Simulation summary

vapor-phase exchange reaction of TiF4 with SiH3N(CH3)2 yielding Ti(N(CH3)2)F3 and SiH3F
functional: ωB97M-V//ωB97X-D3(BJ)
κ_Eckart (highest TS, 100 °C): 1
κ_Eckart (highest TS, 200 °C): 1
κ_Eckart (highest TS, 300 °C): 1
κ_Eckart (highest TS, 400 °C): 1

oxidative addition Ni(CO)3(g) + CH3CH2I(g) → Ni(C2H5)I(CO)3(g)
functional: ωB97M-V//ωB97X-D3(BJ)
κ_Eckart (highest TS, 100 °C): 1.1
κ_Eckart (highest TS, 200 °C): 1.1
κ_Eckart (highest TS, 300 °C): 1
κ_Eckart (highest TS, 400 °C): 1

the gas-phase ligand exchange Sn(CH3)4 + AlH3 → SnH(CH3)3 + AlH2(CH3)
functional: ωB97M-V//ωB97X-D3(BJ)
κ_Eckart (highest TS, 100 °C): 1
κ_Eckart (highest TS, 200 °C): 1
κ_Eckart (highest TS, 300 °C): 1
κ_Eckart (highest TS, 400 °C): 1

gas-phase proton-transfer reaction AlH(CH3)2 + HCOOH → Al(HCOO)(CH3)2 + H2
functional: ωB97M-V//ωB97X-D3(BJ)
κ_Eckart (highest TS, 100 °C): 1
κ_Eckart (highest TS, 200 °C): 1
κ_Eckart (highest TS, 300 °C): 1
κ_Eckart (highest TS, 400 °C): 1

gas-phase reaction Hf(CH3O)3Cp + SiH(NH2)3 → HfH(CH3O)2Cp + Si(NH2)3(OCH3), second reactant: a molecular model of a hydride on nitride; surface modeled: silicon nitride
functional: ωB97M-V//ωB97X-D3(BJ)
remark: another of the model's groups binds in the highest saddle, which may lie too low
κ_Eckart (highest TS, 100 °C): 1
κ_Eckart (highest TS, 200 °C): 1
κ_Eckart (highest TS, 300 °C): 1
κ_Eckart (highest TS, 400 °C): 1

metathesis reaction Si(OCH3)4 + BH3 → SiH(OCH3)3 + BH2OCH3 in the gas phase
functional: ωB97M-V//ωB97X-D3(BJ)
κ_Eckart (highest TS, 100 °C): 1
κ_Eckart (highest TS, 200 °C): 1
κ_Eckart (highest TS, 300 °C): 1
κ_Eckart (highest TS, 400 °C): 1

gas-phase addition MoO2(acac)2 + SiH4 → MoH(O)(SiH3O)(acac)2, acac: acetylacetonate
functional: ωB97M-V//ωB97X-D3(BJ)
κ_Eckart (highest TS, 100 °C): 1
κ_Eckart (highest TS, 200 °C): 1
κ_Eckart (highest TS, 300 °C): 1
κ_Eckart (highest TS, 400 °C): 1

gas-phase reaction HF + cyclo[OSiH2OSiH2OSiH2] → HOSiH2OSiH2OSiH2F, second reactant: a molecular model of a siloxane ring of three Si; surface modeled: silica
functional: ωB97M-V//ωB97X-D3(BJ)
κ_Eckart (highest TS, 100 °C): 1.3
κ_Eckart (highest TS, 200 °C): 1.2
κ_Eckart (highest TS, 300 °C): 1.1
κ_Eckart (highest TS, 400 °C): 1.1

gas-phase protolysis Ir(MeCp)(chd) + CH3OH → Ir(CH3O)(chd) + MeCpH, MeCpH: 1-methylcyclopentadiene, chd: 1,3-cyclohexadiene
functional: ωB97M-V//ωB97X-D3(BJ)
κ_Eckart (highest TS, 100 °C): 1
κ_Eckart (highest TS, 200 °C): 1
κ_Eckart (highest TS, 300 °C): 1
κ_Eckart (highest TS, 400 °C): 1

the gas-phase oxidative addition Pt(CH3)2 + CH3OH → PtH(CH3O)(CH3)2
functional: ωB97M-V//ωB97X-D3(BJ)
κ_Eckart (highest TS, 100 °C): 1.8
κ_Eckart (highest TS, 200 °C): 1.4
κ_Eckart (highest TS, 300 °C): 1.3
κ_Eckart (highest TS, 400 °C): 1.2

reaction SiCl(CH3)3(g) + Si2H6(g) → CH3SiCl(CH3)SiH3(g) + SiH3CH3(g)
functional: ωB97M-V//ωB97X-D3(BJ)
κ_Eckart (highest TS, 100 °C): 1.1
κ_Eckart (highest TS, 200 °C): 1
κ_Eckart (highest TS, 300 °C): 1
κ_Eckart (highest TS, 400 °C): 1

gas-phase oxygen transfer Ir(C2H4)Cp + N2O → IrO(C2H4)Cp + N2
functional: ωB97M-V//ωB97X-D3(BJ)
remark: spin-contaminated
κ_Eckart (highest TS, 100 °C): 5.1
κ_Eckart (highest TS, 200 °C): 2.6
κ_Eckart (highest TS, 300 °C): 1.9
κ_Eckart (highest TS, 400 °C): 1.6

reaction SiBr4(g) + SiH4(g) → SiH3SiBr3(g) + HBr(g)
functional: ωB97M-V//ωB97X-D3(BJ)
κ_Eckart (highest TS, 100 °C): 1.7
κ_Eckart (highest TS, 200 °C): 1.4
κ_Eckart (highest TS, 300 °C): 1.2
κ_Eckart (highest TS, 400 °C): 1.2

gas-phase reaction Al(CH3CH(CH3)O)(CH3)2 + Si(NH2)4 → Al(NHSi(NH2)3)(CH3CH(CH3)O)(CH3) + CH4, second reactant: a molecular model of an amino group; surface modeled: silicon nitride
functional: ωB97M-V//ωB97X-D3(BJ)
κ_Eckart (highest TS, 100 °C): 3.1
κ_Eckart (highest TS, 200 °C): 2.1
κ_Eckart (highest TS, 300 °C): 1.7
κ_Eckart (highest TS, 400 °C): 1.5

gas-phase ligand exchange Rh(C2H4)2Cp + AlCl3 → Rh(C2H4)2Cl + AlCpCl2
functional: ωB97M-V//ωB97X-D3(BJ)
κ_Eckart (highest TS, 100 °C): 1
κ_Eckart (highest TS, 200 °C): 1
κ_Eckart (highest TS, 300 °C): 1
κ_Eckart (highest TS, 400 °C): 1

the gas-phase ligand exchange SiH3N(CH3)2 + Al(CH3)3 → SiH2(CH3)(N(CH3)2) + AlH(CH3)2
functional: ωB97M-V//ωB97X-D3(BJ)
κ_Eckart (highest TS, 100 °C): 1
κ_Eckart (highest TS, 200 °C): 1
κ_Eckart (highest TS, 300 °C): 1
κ_Eckart (highest TS, 400 °C): 1